DFT results

PBEsol predicts that Al$_{5}$As$_{3}$Se$_{3}$ [Pmm2] (under an applied pressure of 0.5 GPa) has a harmonic mean of the directional hole effective masses of 0.830 m_0.
LDA gives barium zirconium hafnium oxide (BaZrHf$_{2}$O$_{7}$) [C2] (remark: doubtful) a harmonic mean of the directional hole effective masses of 2.121 m_0.
LDA predicts that cesium rhodium oxide (Cs$_{4}$RhO$_{4}$) [C2/m] (remark: doubtful: the gap is so narrow that the bands may be inverted) has a harmonic mean of the directional hole effective masses of 2.529 m_0.
r²SCAN+D3(BJ) predicts that PbH3Br [Cmc21] (at 2.5 GPa) (remark: doubtful) has a harmonic mean of the directional hole effective masses of 0.849 m_0.
PBEsol gives cobalt indium titanium oxide (CoIn$_{2}$TiO$_{6}$) [R3] (+2.25% (0001) biaxial strain, out-of-plane dimension fixed) (remark: doubtful: the gap is so narrow that the bands may be inverted) a harmonic mean of the directional hole effective masses of 4.591 m_0.
rev-vdW-DF2 predicts that molybdenum vanadium rhenium telluride (Mo$_{2}$VReTe$_{8}$) [Imm2] (-2% equibiaxial strain in (010)) has a harmonic mean of the directional hole effective masses of 1.587 m_0, a strain energy per atom of 9.766 meV/atom and an avg. in-plane stress (+ = tension) of -3.184 GPa.
PBEsol predicts that Ag$_{2}$HfO$_{6}$S [Fm$\bar{3}$m] (under an applied pressure of 2.5 GPa) (remark: doubtful) has a harmonic mean of the directional hole effective masses of 2.901 m_0.
r²SCAN+rVV10 predicts that mercury magnesium sulfide (HgMg$_{2}$S$_{3}$) [P3m1] has a harmonic mean of the directional hole effective masses of 0.449 m_0.
rVV10 gives ytterbium chloride (YbCl$_{2}$) [P$\bar{3}$m1] (remark: doubtful: two programs disagree under rVV10) a harmonic mean of the directional hole effective masses of 8.036 m_0.
LDA predicts that AtCd$_{4}$I$_{7}$ [Cm] (remark: doubtful) has a harmonic mean of the directional hole effective masses of 0.703 m_0.
r2SCAN gives Cs$_{2}$GeSe$_{4}$SnSr [Cm] (remark: doubtful) a harmonic mean of the directional hole effective masses of 0.544 m_0.
rev-vdW-DF2 gives GeI2 [P63mc] a harmonic mean of the directional hole effective masses of 1.444 m_0, a G$_{VRH}$ of 9.70 GPa, a Young's modulus (Voigt–Reuss–Hill average) of 24.49 GPa, an elastic stiffness constant C$_{11}$ of 39.22 GPa and an elastic stiffness constant C$_{12}$ of 12.25 GPa.
rVV10 predicts that C$_{2}$H$_{12}$Ga$_{2}$N$_{2}$ [P2$_{1}$/c] (remark: doubtful) has a harmonic mean of the directional hole effective masses of 2.193 m_0.
rVV10 gives C4H6N2Se3 [P21/c] (on the lattice of C4H6N2S3) (remark: doubtful) a harmonic mean of the directional hole effective masses of 2.454 m_0.
r2SCAN gives GeLi$_{8}$O$_{8}$Sn [Amm2] (shear strain of +1.5% between the [010] and [001] directions) a harmonic mean of the directional hole effective masses of 1.573 m_0, a median energy of optical transitions of 10.25 eV, a strain energy per atom of 0.295 meV/atom and a τ of 0.615 GPa.
HLE17 gives C$_{5}$N$_{4}$ [R3c] (remark: doubtful) a harmonic mean of the directional hole effective masses of 4.040 m_0.
PBEsol+D3(BJ) predicts that C10H12N2 [P21/c] (at 0.5 GPa) has a harmonic mean of the directional hole effective masses of 1.911 m_0.
PBEsol predicts that ScCuSe2 [R-3m] has a harmonic mean of the directional hole effective masses of 0.343 m_0, an elastic stiffness constant C$_{11}$ of 66.34 GPa, an elastic stiffness constant C$_{12}$ of 27.27 GPa, an elastic stiffness constant C$_{13}$ of 48.32 GPa and an elastic stiffness constant C$_{33}$ of 204.6 GPa.
r²SCAN-L predicts that ordered Mg$_{0.5}$Zn$_{0.5}$O [I$\bar{4}$2d] has a harmonic mean of the directional hole effective masses of 1.115 m_0.
EV93 predicts that CFN [Imm2] (remark: doubtful) has a harmonic mean of the directional hole effective masses of 4.611 m_0.
vdW-DF2 predicts that ordered Mg$_{0.5}$Hg$_{0.5}$Te [Pmn2$_{1}$] (+0.75% uniaxial deformation along [010]) has a harmonic mean of the directional hole effective masses of 0.418 m_0.
PBEsol predicts that In4GaBN6 [P3] (remark: doubtful: the gap is so narrow that the bands may be inverted) has a harmonic mean of the directional hole effective masses of 0.153 m_0.
SCAN gives indium vanadium oxide (InVO$_{4}$) [I4$_{1}$/a] a harmonic mean of the directional hole effective masses of 1.882 m_0.
r2SCAN predicts that Al$_{3}$BGaP$_{5}$ [Cm] (+2% [001] uniaxial strain, lateral dimensions fixed) has a harmonic mean of the directional hole effective masses of 0.300 m_0, a strain energy per atom of 3.685 meV/atom and a longitudinal stress in uniaxial tension (+) or compression (−) of 3.203 GPa.
r2SCAN predicts that monoclinic Cu2SiS3 [Cc] (+3.6% shear strain between [100] and [010]) has a harmonic mean of the directional hole effective masses of 0.725 m_0, a strain energy per atom of 3.026 meV/atom and a τ of 1.538 GPa.
r2SCAN predicts that Mg$_{3}$Se$_{2}$Te [Immm] (+1% equibiaxial strain in (010)) has a harmonic mean of the directional hole effective masses of 0.517 m_0, a strain energy per atom of 1.654 meV/atom and an avg. in-plane stress (+ = tension) of 1.177 GPa.
LDA predicts that post-perovskite GeMgO$_{3}$ (+1% (001) biaxial strain, out-of-plane dimension fixed) (remark: doubtful) has a harmonic mean of the directional hole effective masses of 1.663 m_0.
rev-vdW-DF2 gives Cl$_{3}$I [P$\bar{1}$] (under an applied pressure of 1 GPa) a harmonic mean of the directional hole effective masses of 2.062 m_0.
r2SCAN gives rubidium gold bromide (Rb$_{2}$AuBr$_{7}$) [I4/mmm] (remark: doubtful) a harmonic mean of the directional hole effective masses of 0.603 m_0.
PBEsol predicts that magnesium mercury cadmium selenide (MgHgCdSe$_{3}$) [P3m1] (remark: doubtful: the gap is so narrow that the bands may be inverted) has a harmonic mean of the directional hole effective masses of 0.111 m_0.
r²SCAN+rVV10 predicts that magnesium hafnium lead oxide (MgHfPb$_{2}$O$_{6}$) [F$\bar{4}$3m] (remark: doubtful) has a harmonic mean of the directional hole effective masses of 1.639 m_0.
r²SCAN+D3(BJ) gives C$_{16}$F$_{8}$I$_{2}$ [P2$_{1}$/c] (under an applied pressure of 8 GPa) (remark: doubtful) a harmonic mean of the directional hole effective masses of 1.552 m_0.